Computed values

Compound & Symmetry & Case & Functional & Remark & Result \\
\hline
Ni9CuO10 & P-1, No. 2 & - & r²SCAN & - & formation energy -1.10 eV per atom \\
AuRuSc2 (331) surface & Fm-3m, No. 225 & - & r²SCAN+rVV10 & - & surface energy 1.81 J/m² \\
orthorhombic ZnSiN2 & Pna21 & (210) surface & r²SCAN & - & surface energy 2.23 J/m² \\
cubic V2HfO7 & Pa-3, No. 205 & - & r²SCAN+U & - & formation energy -2.82 eV per atom \\
Ti3Ir3Al2 & P4/mmm & - & r²SCAN & - & volume 15.0 Å³ per atom \\
Sn4P2S & R-3m & - & r²SCAN+rVV10 & - & calculated band gap 0.00 eV \\
GaAg16Y15Se32 & P1, No. 1 & - & HSE & - & formation energy -1.35 eV per atom \\
Hf3GaN2 & P63/mmc, No. 194 & - & r²SCANh & - & calculated band gap 0.00 eV \\
GeSiO4 & Cmmm, No. 65 & - & HSE & - & calculated band gap 5.29 eV \\
Bi2WO10Te2 & C2/c, No. 15 & - & r²SCAN+rVV10 & - & magnetic moment 0.00 μB per atom \\
Sc5GeAs2 & Pnma, No. 62 & - & r²SCAN+rVV10 & - & volume 19.9 Å³ per atom \\
Sn2Rh3Tb & P-3m1, No. 164 & - & r²SCAN & 4f moments left out & magnetic moment 0.00 μB per atom \\